Calculated properties

Q: What does r2SCAN ΔSCF give for an In atom (neighbours O at 2.04, 2.05, 2.06, 2.15 and 2.62 Å; nearest metal In at 3.15 Å; 2.63 Å from the defect) at interstitial H (charge +1; as a hydroxyl; nearest metals Zn at 2.3 Å, Ga at 2.5 Å, In at 2.6 Å, Zn at 2.8 Å and In at 2.9 Å) in low-density amorphous InGaZnO4 (5.53 g/cm³) (remark: not checked against measurements; a learned potential made the glass; without the cell's charged background, about 0.2 eV higher per unit of positive charge)?
A: The In 3d XPS binding energy shift vs. the mean over In atoms in the defect-free film is 0.63 eV.